Calculated properties

compound & space group & case & theory & remark & result \\
\hline
wurtzite-type Al$_{0.67}$Sc$_{0.33}$N with gadolinium substituted on 8.33% of the cation sites & - & no applied stress, one SQS realization with cell contents Al$_{28}$Sc$_{16}$Gd$_{4}$N$_{48}$, uniformly poled (one domain) & r2SCAN meta-GGA & not checked against measurements & piezoelectric constant e$_{33}$ 2.41 C/m²; piezoelectric constant e$_{31}$ -0.67 C/m²; piezoelectric constant e$_{15}$ -0.28 C/m²; effective thin-film piezoelectric coefficient e$_{31}$,f -2.18 C/m² \\
bixbyite In2O3 & Ia-3 & Cu on In's site, charge +1, spin 3/2, on the In site with 6 O at a mean 2.18 Å, about C1 symmetry, nucleus: O with 1 Cu at 2.05 Å and 3 In at 2.17 to 2.22 Å, 2.05 Å from the atom with the most spin & HSE06 hybrid DFT & the ground state is unsure & site-projected net spin of p character (PAW sphere) 0.144 electrons \\
O(2×2)/Ru(0001) surface with hcp-site O at 1/4 ML coverage & - & C atom (bonded to 3 H, and to 3 Ru of the surface) of intact adsorbed CH3, adsorbed at a surface density of 0.99 × 10¹⁴ per cm² & r2SCAN ΔSCF on r2SCAN+rVV10 geometries & - & C 1s binding energy (referenced to the Fermi level, calibrated to one measured line) 283.85 eV \\
InGaZnO$_{4}$ in the amorphous state & - & Zn atom (neighbours O at 1.97, 1.99, 2.01, 2.09 and 2.30 Å; nearest metal Ga at 2.95 Å; 2.18 Å from the defect) at interstitial H (charge +1; as a hydroxyl; nearest metals Zn at 2.2 Å, Zn at 2.4 Å, Zn at 2.7 Å, In at 2.7 Å and In at 2.9 Å) & r2SCAN ΔSCF & not checked against measurements; a learned potential made the glass; without the cell's charged background, about 0.2 eV higher per unit of positive charge & Zn 2p XPS binding energy shift vs. the mean over Zn atoms in the defect-free film 0.10 eV \\
otherwise Br-covered Si(001)-2×1 & - & reaction GeH4(g) → GeH3* + H* (dissociative adsorption) at the two atoms of one dimer (bare Si and bare Si), 2.36 nm² cell & transition-state theory on HSE06-D3(BJ)//r2SCAN+rVV10 with a ωB97M-V cluster correction & r2SCAN+rVV10 missed its lab check on barriers & common logarithm of the rate constant in s⁻¹ for the adsorbed reactant to cross the barrier at 800 °C 10.8; common logarithm of the rate constant in s⁻¹ for the adsorbed reactant to cross the barrier at 1000 °C 11.0 \\
gas-phase ion-pair formation e⁻ + iPr-fmd → (CH3)2CHNCNCH(CH3)2⁺ + H⁻ + e⁻ & - & parent molecule: the neutral radical of the N,N'-diisopropylformamidinato ligand & PBE0-D3(BJ)//ωB97X-D3(BJ) & not checked against measurements & thermodynamic threshold (T = 0 K) 9.04 eV \\
Al substituting for one Si atom at a depth of 3.0 Å in Si-terminated NiSi$_{2}$(111) & - & - & BEEF-vdW on rescaled rev-vdW-DF2 geometries & the same calculation in rev-vdW-DF2 missed its lab check on pure metals & substitution energy E$_{sub}$ (Al on the Si site, elemental solid reference states) -0.81 eV; segregation energy E$_{seg}$ with respect to the same type of site at a depth of 4.6 Å (negative if this site is favoured) -0.03 eV \\
a-Ga-Zn-O (cation ratio Ga:Zn = 1:1) & - & Ga atom (neighbours O at 1.85, 1.91 and 1.92 Å; nearest metal Ga at 2.91 Å; 1.83 Å from the defect) with the most spin in its sphere at an O vacancy (charge +1; the missing O was bonded to 1 Ga and 3 Zn; nearest metals Ga at 1.8 Å, Zn at 2.1 Å, Zn at 2.7 Å, Ga at 2.8 Å and Zn at 3.1 Å) & HSE06 on r2SCAN geometries & a learned potential made the glass; this form is never the stable one in HSE06 & l = 0 component of the spin population in the atom's PAW augmentation sphere 0.154 electrons; spin-up minus spin-down p occupancy of the atom's PAW sphere 0.127 electrons; spin-up minus spin-down d occupation in the atom's PAW sphere 0.008 electrons \\
pair of neutral He and Cr atoms in vacuum & - & lowest-energy state found, with respect to the isolated atoms & scalar-relativistic r2SCAN & not checked against measurements & E$_{int}$ at R = 2 Å 0.377 eV; E$_{int}$ at R = 2.2 Å 0.243 eV; E$_{int}$ at R = 2.4 Å 0.159 eV; E$_{int}$ at R = 2.6 Å 0.103 eV; E$_{int}$ at R = 2.8 Å 0.066 eV \\
the reaction HN(CH3)2* → N(CH3)2* + H* on Si-terminated MnP-type RhSi(011) (axes b < a < c) & - & - & harmonic transition-state theory on rev-vdW-DF2 & this method missed its lab check on barriers & log10 k$_{fwd}$ (s⁻¹) at 200 °C 6.1; log10 k$_{fwd}$ (s⁻¹) at 300 °C 7.3; log10 k$_{fwd}$ (s⁻¹) at 400 °C 8.1; log10 of the reverse rate coefficient in s⁻¹ per surface site at 300 °C, for unit coverages of the reacting species 7.3; log10 of the reactive uptake coefficient per gas-surface collision at T = 300 °C 0.0 \\
reaction SiH4* + F* → SiH3* + HF* on Mo/Si-terminated tetragonal MoSi2(110) & - & - & harmonic transition-state theory on RPBE//rev-vdW-DF2 & - & log10 of the forward rate constant in s⁻¹ at 200 °C, per site at unit coverages 1.3; log10 of the forward rate constant in s⁻¹ at 300 °C, per site at unit coverages 3.3; log10 of the forward rate constant in s⁻¹ at 400 °C, per site at unit coverages 4.7; log10 of the reverse rate coefficient in s⁻¹ per surface site at 300 °C, for unit coverages of the reacting species 10.6 \\
Mo & Im-3m & free-standing 0.73 nm thick (111) film, 8 atomic layers, with 5.8 Cl atoms/nm² adsorbed in an ordered layer on the top face, 300 K, current along [10-1] & PBEsol on rescaled r2SCAN geometries & not checked against measurements & ballistic conductance per unit width 5.53 G₀/nm; area-normalized ballistic conductance 0.593 ×10¹⁵ S/m²; bulk-normalized ballistic conductance per area 0.480; electrical conductivity normalized to the bulk value for the same constant relaxation time 0.140; G$_{bal}$/G$_{bal}$,clean along the same crystal direction 0.778 \\